compound, space group, case, method, remark, result
gas-phase reaction MgF2 → MgF + F, -, -, ωB97M-V//PBE0-D3(BJ), not checked against measurements, bond dissociation enthalpy at 298 K 580.0 kJ/mol; Gibbs energy of reaction at 298 K and 1 bar 540 kJ/mol; Gibbs energy of reaction at 500 K and 1 bar 513 kJ/mol; Gibbs energy of reaction at 700 K and 1 bar 486 kJ/mol
the gas-phase dissociative ionization e⁻ + CH2=CHCN → C2H3 + CN⁺ + 2 e⁻, -, parent molecule: acrylonitrile, ωB97M-V//ωB97X-D3(BJ), -, thermochemical threshold energy at 0 K 19.75 eV
the reaction CH3O* → CH3* + O* on Si-terminated NbSi2(10-12), -, -, RPBE//rev-vdW-DF2, not checked against measurements; the surface itself rearranges, reaction energy (each species adsorbed separately) -1.09 eV
gas-phase negative ion formation via e⁻ + SiClBr → SiBr + Cl⁻, -, -, B2GP-PLYP-D3(BJ)//ωB97X-D3(BJ), not checked against measurements, thermochemical threshold energy at 0 K 0.82 eV
pristine CoSi₂(111) with its top three atomic layers stacked Si/Co/Si, -, "etch step HF(g) → F (on 1 Si) + H (on 1 Co and 1 Si) (HF breaking its H-F bond), surface unit cell of 1.10 nm²", r²SCAN+rVV10, -, F-H distance at the transition state (a bond that the reaction breaks) 1.09 Å; lower bound on the transition state's imaginary frequency 594 cm-1
"thermal ALD, film: Al₃Ti, starting surface: Al₃Ti(110), Al-terminated, pulse sequence: TiCl₄, Al(C₂H₅)₃", -, "doses: 10 Pa for 2 s then 100 Pa for 10 s, with 5 s purges", a mean-field microkinetic model on optB88-vdW//rev-vdW-DF2 (worse than guessing on published processes), "this model missed its lab check; saturation is unsure, as dense layers rebuild the surface; etching, with solid C favoured; that may be false, as this functional puts deposition too far uphill; the amount may depend on the film's assumed reach; the co-reactant alone keeps depositing its own metal", net Al growth per cycle (400 °C) -11 atoms/nm²; net Ti growth per cycle (400 °C) -3.8 atoms/nm²
aluminium nitride (AlN), No. 186, "indium on an aluminum site at an I1-type (0001) stacking fault, charge state 0", PBEsol on r²SCAN geometries, not checked against measurements, "segregation energy (on the site nearest the fault plane, negative if bound) -0.079 eV; segregation energy (on the lowest site near the fault, negative if bound) -0.106 eV"
"amorphous mixed oxide of indium, gallium and zinc in the atomic proportions 1:3:6", -, "Zn atom (neighbours O at 1.94, 1.98, 2.09, 2.18 and 2.27 Å; nearest metal Ga at 2.94 Å; 7.83 Å from the defect) at an O vacancy holding one H (charge 0; as H on metal; the missing O was bonded to 1 Ga and 3 Zn; nearest metals Ga at 1.8 Å, Zn at 1.9 Å, Zn at 2.2 Å, Zn at 2.7 Å and Zn at 3.3 Å)", DFT-r2SCAN, not checked against measurements; a learned potential made the glass; the isotropic part lacks core polarization; this form is never the stable one in HSE06, isotropic ⁶⁷Zn hyperfine coupling 8.6 MHz; principal ⁶⁷Zn hyperfine value (smallest in size) 8.2 MHz; principal ⁶⁷Zn hyperfine value (middle in size) 8.3 MHz; principal ⁶⁷Zn hyperfine value (largest in size) 9.2 MHz
"amorphous mixed oxide of indium, gallium and zinc in the atomic proportions 2:1:1", -, "O atom (bonded to 3 In and 1 Ga; 3.28 Å from the defect) at an O vacancy (charge 0; the missing O was bonded to 1 In, 1 Ga and 1 Zn; nearest metals Zn at 1.5 Å, Ga at 1.7 Å, In at 2.1 Å, Ga at 2.9 Å and Zn at 3.5 Å)", DFT-r2SCAN, not checked against measurements; a learned potential made the glass; with the core hole its sign may differ, initial-state O 1s binding-energy shift (relative to its element's mean in the defect-free film) 0.22 eV; initial-state O 1s binding-energy shift (relative to the same atom without the defect) -0.01 eV
interstitial C defect in the near-interface region of a SiO₂/4H-SiC(1-100) stack, -, "0.2 Å into the 4H-SiC from interface 1, bonded to 1 C + 1 O at charge +2, bonded to 1 C + 1 O + 1 Si at charge -4", DFT-HSE06, one site in one model; its depth differs with its charge, "net spin moment (charge state +2) 0.00 μB; length of the C atom's shortest bond, to O (charge state +2) 1.131 Å; intrinsic atomic orbital (IAO) charge of the C atom (charge state +2) 0.55 e"
bare Rh(111), -, "reaction CoCp(CO)2 → Co(C5H5)(CO)* + CO* (dissociative adsorption), 0.99 nm² cell", RPBE//r²SCAN+rVV10, not checked against measurements; its electronic state is in doubt; r2SCAN+rVV10's magnetism here may be an artefact, "adsorption energy before reaction (negative if bound) -1.04 eV; reaction energy (from the separated reactants to the product) -1.51 eV; reaction energy (from the separated reactants to the product, at the best site found) -1.58 eV"
reaction Ni(cyclo[CCHCHCHCH])* → Ni* + cyclo[CCHCHCHCH]* on Ni/Si-terminated NiSi(111), -, -, r²SCAN+rVV10//rev-vdW-DF2, this method puts whole depositions too far uphill, reaction energy (each species adsorbed separately) 0.24 eV
P63mc phase of ZnO incorporating 2.6×10²¹ Sc atoms per cm³ in place of 6.25% of its Zn atoms, -, "neutral dopants on a regular lattice, r2SCAN cell of the dopant-free crystal, SOC off", HSE06 on r²SCAN geometries, this method missed its lab check, calculated change in the band gap (undoped host with as many electrons in jellium) -0.273 eV; rise of the absorption edge (undoped host with as many electrons in jellium) 1.819 eV; optical effective mass (undoped host with as many electrons in jellium) 0.531 m_e; unscreened plasma energy (undoped host with as many electrons in jellium) 2.62 eV
PF₂O* dissociation to PF₂* + O* at the (111) surface of platinum, -, -, r²SCAN+rVV10//rev-vdW-DF2, the same calculation in rev-vdW-DF2 missed its lab check, activation barrier from the adsorbed reactant 2.19 eV
α-quartz silicon(IV) oxide, -, "vacancy–F defect pair (V_{Si}–F_{O}), charge -1, atom: Si with 5 O at 1.67 to 1.83 Å and 1 Si at 2.50 Å, 1.8 Å from the defect", PBEsol ΔSCF on r²SCAN geometries, such values missed their lab check; the frozen core may make Si's shifts 10 to 20% too large, core-level Si 2p binding-energy shift (relative to the perfect crystal) -1.36 eV
InGaZnO₄ quenched into the amorphous state at 3 K ps⁻¹, -, "Zn atom (neighbours O at 1.97, 2.00, 2.03 and 2.06 Å; nearest metal Zn at 2.78 Å), quenched structure 4, no defects", r²SCAN ΔSCF, not checked against measurements; a learned potential made the glass, core-level Zn 2p binding-energy shift (relative to its element's mean in the defect-free film) 0.30 eV
otherwise adsorbate-free Si(001)-2×1 at −3.0% in-plane strain, -, "reaction SiH2Cl* → SiH2* + Cl* (decomposition of an adsorbed fragment; the group's Cl moves to a surface Si atom that is three or more bonds from its site, and its Si atom bonds to a surface Si atom that is two bonds from its site) at the two atoms of one dimer (Si-SiH2Cl and Si-Cl), surface cell area 2.22 nm²", r²SCAN+rVV10, "this method missed its lab check on barriers; a state with two lone dangling bonds may have a lower, spin-polarized form", activation barrier 0.49 eV; reverse barrier 1.10 eV
transition state of the gas-phase abstraction Si(CH3)3(N(CH3)2) + OH → Si(CH2)(CH3)2(N(CH3)2) + H2O, -, on the doublet potential energy surface, ωB97X-D3(BJ), -, C-H distance (breaking bond) 1.24 Å; C-H Mayer bond order (breaking bond) 0.62; O-H distance (forming bond) 1.29 Å; O-H Mayer bond order (forming bond) 0.40
gas-phase reaction CH3NHCH2CH2N(CH3)CH3 → CH3N(CH3)CHCH2 + CH3NH2, -, -, CCSD(T)//PBE0-D3(BJ), the same calculation in ωB97M-V missed its lab check on main-group barriers, activation enthalpy at 298 K (one step) 265.9 kJ/mol
the gas-phase dissociation AsH2(SH) → AsH(SH) + H, -, -, B2GP-PLYP-D3(BJ)//ωB97X-D3(BJ), not checked against measurements, bond dissociation energy at 0 K 2.78 eV
formation of CH₂CH* and H* from C₂H₄* on the Al/Sc-terminated Al₃Sc(111) slab with N preadsorbed at an areal density of 13.8 nm⁻², -, 1.16 nm² surface supercell, optB88-vdW//rev-vdW-DF2, "the same calculation in rev-vdW-DF2 missed its lab check on clean surfaces' barriers; the surface itself rearranges; the layer rearranges into a higher form than its reference, and a lower one may exist; the layer rearranges into a lower form than its reference; the layer has a lower arrangement that the search missed; the barrier may be too high, as the path starts above the reactants' lowest state; counts from the reactant's rearranged layer; the top may be too high, as its layer is in a higher form than the reactant's; the layer is metastable", reverse activation barrier from the separately adsorbed products 2.36 eV
a free-standing (010) film of 6 cation layers cut from polar orthorhombic (Pca21) HfO2, -, "polar axis c, with 2 HF taken up on each face per 26 Å² cell", one-shot HSE06 on r²SCAN+rVV10 orbitals and geometries, not checked against measurements; sensitive to the arrangement of H, "change in ionisation energy from the bare film (from the bulk band edge, mean of both faces) 0.03 eV"
gas-phase EI fragmentation AgCl(N₂) + e⁻ → [Ag(N₂)]⁺ + Cl + 2e⁻, -, -, B2GP-PLYP-D3(BJ)//ωB97X-D3(BJ), not checked against measurements, thermochemical threshold energy at 0 K 10.57 eV
"TiO₂:Sc,F (rutile, 1 Sc_Ti + 1 F_O in 8 f.u.)", -, "stress-free orthorhombic cell (Imm2), most stable ordering examined", DFT-PBEsol, not checked against measurements, "lowest zone-center optical phonon (24-atom cell, no LO-TO splitting) 62 cm-1; highest zone-center optical phonon (24-atom cell, no LO-TO splitting) 794 cm-1"